Calculated properties

Compound & System & Functional & Remark & 2D density of Al(film)···Pt(electrode) close contacts [per nm²] & Shortest contact distance between film Al and electrode Pt atoms [Å] & Mean interfacial bond length between film Al and electrode Pt [Å] & 2D density of Sc(film)···Pt(electrode) close contacts [per nm²] & Shortest contact distance between film Sc and electrode Pt atoms [Å] & Mean interfacial bond length between film Sc and electrode Pt [Å] \\
\hline
wurtzite Al$_{0.67}$Sc$_{0.33}$N(0001) film sandwiched between two Pt(111) electrodes under short-circuit boundary conditions & 12 cation planes thick, ordered alloy with zigzag chains of the rarer cation, fcc Pt strained to fit the film, abrupt single-domain model, at the interface that the polarization points toward & r2SCAN+rVV10 & not checked against measurements & 7.2 & 2.54 & 2.54 & 14.5 & 2.69 & 3.14 \\